First-principles data

We ran PBEsol on a (001) film of Pt2Cu (about 11 Å thick, with Ni for the outermost Pt) and found that its E_vac − EF is 4.90 eV. We ran PBEsol on the (110) surface of Pd4CuAl3 [P4/mmm] (8.6 Å film) and found that its E_vac − EF is 4.79 eV.